TiMoSi$_2$C$_4$ in P3m1, no. 156 | DFT (r2SCAN) | density of states within about 0.4 eV of the Fermi level: 0.289 states/eV per atom
CuClI in P-1, P-1 order with 62% unlike pairs | DFT (LDA) | density of states within about 0.4 eV of the Fermi level: 0.574 states/eV per atom
Ca$_8$Ni$_3$Pt in Pm, no. 6, -2.4% strain applied along the [001] axis | DFT (r2SCAN) | density of states within about 0.4 eV of the Fermi level: 0.699 states/eV per atom | energy relative to the unstrained cell: 2.218 meV/atom | uniaxial stress, positive in tension: -0.989 GPa
Cr$_5$Ge$_3$C in P6$_3$/mcm, no. 193, [0001] axis strained by -3.6%, remaining dimensions unchanged | DFT (r2SCAN) | density of states within about 0.4 eV of the Fermi level: 0.694 states/eV per atom | spin polarisation near the Fermi level: 17.18 % | largest spin moment on one atom: 1.951 μB
NbZr3Se5Te3 in P3m1 | DFT (PBEsol) | density of states within about 0.4 eV of the Fermi level: 0.553 states/eV per atom
NbW$_3$S$_7$Se in P3m1, no. 156, (0001) biaxial strain, ε = +1.5% | DFT (LDA) | density of states within about 0.4 eV of the Fermi level: 0.210 states/eV per atom
SrAuIn in Pnma | DFT (r2SCAN) | density of states within about 0.4 eV of the Fermi level: 0.463 states/eV per atom | shear modulus (Hill average): 20.67 GPa | Young's modulus (Hill average): 55.10 GPa | Poisson's ratio (Hill average): 0.333 | longitudinal speed of sound in a polycrystal: 3.133 km/s | transverse speed of sound in a polycrystal: 1.568 km/s
LiVTe2 in P3m1 | DFT (r2SCAN) | density of states within about 0.4 eV of the Fermi level: 0.538 states/eV per atom | energy relative to the P63/mmc order: 117.5 meV/atom
Lu$_6$TaO$_{12}$ in R-3, no. 148, lattice fixed to that of Sc$_6$TaO$_{12}$ | DFT (PBEsol) | density of states within about 0.4 eV of the Fermi level: 0.415 states/eV per atom
Y$_3$Li$_4$Ge$_4$ in Immm, no. 71 | r²SCAN+rVV10 | density of states within about 0.4 eV of the Fermi level: 0.225 states/eV per atom
CrRu$_2$MgZn in Pmmn, no. 59, (100) biaxial strain, ε$_∥$ = +2.25%, ε$_⊥$ = 0 | HSEsol | density of states within about 0.4 eV of the Fermi level: 0.307 states/eV per atom | energy relative to the unstrained cell: 11.91 meV/atom | mean in-plane stress, positive in tension: 6.036 GPa
CoCu$_4$In$_7$ in Cmm2, no. 35 | DFT (r2SCAN) | density of states within about 0.4 eV of the Fermi level: 0.441 states/eV per atom | spin polarisation near the Fermi level: -14.48 % | largest spin moment on one atom: 1.557 μB
In9SnBi2 in P4/mmm | DFT (r2SCAN) (remark: doubtful: the k-mesh, or the interpolation on it, may be too coarse) | density of states within about 0.4 eV of the Fermi level: 0.482 states/eV per atom
Zn$_2$SnAs$_3$ in Cm, no. 8, ordered Imm2 structure | hybrid DFT (HSE06) | density of states within about 0.4 eV of the Fermi level: 0.350 states/eV per atom
Pd$_9$CuSn$_2$ in P4/mmm, no. 123, +1% strain applied along the [110] axis | SOGGA | density of states within about 0.4 eV of the Fermi level: 0.825 states/eV per atom
Ni$_{12}$AlP$_3$ in P4/mmm, no. 123, external pressure of 3 GPa | r²SCAN+rVV10 | density of states within about 0.4 eV of the Fermi level: 0.712 states/eV per atom